Al4HfZrC5 in R3m, neutral Al vacancy (site 2 of 4), 33-atom cell, from the pure elements by GGA-PBEsol -> formation energy 5.85 eV